DFT results

| crystal | system | functional | remark | result |
|---|---|---|---|---|
| Au_2 on F-terminated TiN(111), F filling every site of the next N layer | most stable configuration found, no reaction with the surface | r2SCAN+rVV10 | this method missed its lab check; an idealized termination | energy per atom relative to the bulk metal 2.33 eV; cluster binding energy per atom with respect to atoms in vacuum (> 0 if bound) 1.49 eV |
| Pd cluster with 4 atoms on Pt(111) | most stable configuration found, no reaction with the surface | RPBE | the same calculation in r2SCAN+rVV10 missed its lab check; this method wrongly makes the bulk metal magnetic | energy per atom relative to the bulk metal 0.30 eV |
| adsorbed Cu_2 cluster on the clean (001) surface of C54-type TiSi2 | putative ground state, reactive adsorption included | r2SCAN+rVV10 | this method missed its lab check; it reacts with the surface, and a lower structure may well be missing; the thin slab distorts; the surface is metastable, as it has a lower form | energy per atom relative to the bulk metal -0.67 eV; cluster binding energy per atom with respect to atoms in vacuum (> 0 if bound) 4.80 eV |
| a 6-atom Pd cluster on bare TaC(100) | lowest form found, unreacted with the surface | RPBE | the same calculation in r2SCAN+rVV10 missed its lab check; this method wrongly makes the bulk metal magnetic | energy per atom relative to the bulk metal 0.08 eV |
| 2-atom Fe cluster adsorbed on Si(111) whose top Si atoms each carry one CH3 | most stable configuration found, no reaction with the surface | PBEsol | the same calculation in r2SCAN+rVV10 missed its lab check; an atom lies within the surface; the lowest form lies wholly beneath the top layer; the flat form isn't level | energy per atom relative to the bulk metal 1.21 eV; cluster binding energy per atom with respect to atoms in vacuum (> 0 if bound) 4.45 eV |
| 6-atom aluminum cluster adsorbed on the α-cristobalite SiO2(101) surface bearing 2.4 trimethylsiloxy and 2.4 OH groups per nm² | most stable configuration found, no reaction with the surface | r2SCAN+rVV10 | this method missed its lab check; may include a change of the surface itself; an atom lies within the surface; rests on an intact structure that is metastable against reacting with the surface | energy per atom relative to the bulk metal 1.57 eV; cluster binding energy per atom with respect to atoms in vacuum (> 0 if bound) 2.17 eV; dissociation energy into adsorbed 4-atom and 2-atom clusters 3.26 eV; dissociation energy into adsorbed 3-atom and 3-atom clusters 3.32 eV |
| Nb4 cluster adsorbed on monolayer WS2 | most stable configuration found, no reaction with the surface | rev-vdW-DF2 | the same calculation in r2SCAN+rVV10 missed its lab check | energy per atom relative to the bulk metal 2.66 eV; dissociation energy into adsorbed 2-atom and 2-atom clusters 3.57 eV |
| Fe_3 cluster on the clean GaN(10-10) surface | most stable configuration found, no reaction with the surface | r2SCAN+rVV10 | this method missed its lab check | energy per atom relative to the bulk metal 1.57 eV; cluster binding energy per atom with respect to atoms in vacuum (> 0 if bound) 3.31 eV |
| Mg_2 adsorbed on pristine β-Si3N4(0001) | most stable configuration found, no reaction with the surface | rev-vdW-DF2 | the same calculation in r2SCAN+rVV10 missed its lab check; a cluster changed between flat and heaped in this method; the surface is metastable, as it has a lower form | energy per atom relative to the bulk metal -1.57 eV; cluster binding energy per atom with respect to atoms in vacuum (> 0 if bound) 2.95 eV |
| Mo_6 cluster on the clean m-ZrO2(-111) surface | most stable configuration found, no reaction with the surface | r2SCAN+rVV10 | this method missed its lab check | energy per atom relative to the bulk metal 2.28 eV; cluster binding energy per atom with respect to atoms in vacuum (> 0 if bound) 3.71 eV; dissociation energy into adsorbed 4-atom and 2-atom clusters 3.08 eV; dissociation energy into adsorbed 3-atom and 3-atom clusters 3.58 eV |
| Nb_2 cluster on the clean m-HfO2(-111) surface | most stable configuration found, no reaction with the surface | r2SCAN+rVV10 | this method missed its lab check | energy per atom relative to the bulk metal 2.76 eV; cluster binding energy per atom with respect to atoms in vacuum (> 0 if bound) 4.00 eV |
| a 3-atom Pt cluster on Mo(110), with half a layer of O in threefold hollows (2×1) | lowest form found, including any reaction with the surface | RPBE | the same calculation in r2SCAN+rVV10 missed its lab check; it reacts with the surface, and a lower structure may well be missing | energy per atom relative to the bulk metal -0.15 eV; cluster binding energy per atom with respect to atoms in vacuum (> 0 if bound) 4.98 eV |
| 3-atom Rh cluster on θ-TaN(0001) with a full layer of NH in the sites of the next N | most stable configuration found, no reaction with the surface | PBEsol | the same calculation in r2SCAN+rVV10 missed its lab check; an idealized termination | energy per atom relative to the bulk metal 2.25 eV; cluster binding energy per atom with respect to atoms in vacuum (> 0 if bound) 4.43 eV |
| a 5-atom W cluster on bare monoclinic WO3(001) | lowest form found, unreacted with the surface | rev-vdW-DF2 | the same calculation in r2SCAN+rVV10 missed its lab check; may include a change of the surface itself | energy per atom relative to the bulk metal 2.04 eV; cluster binding energy per atom with respect to atoms in vacuum (> 0 if bound) 6.69 eV |
| supported Re_3 cluster on 1L SnS2 (1T polytype) | putative ground state, reactive adsorption included | rev-vdW-DF2 | the same calculation in r2SCAN+rVV10 missed its lab check; it reacts with the surface, and a lower structure may well be missing | energy per atom relative to the bulk metal 1.25 eV; cluster binding energy per atom with respect to atoms in vacuum (> 0 if bound) 6.83 eV |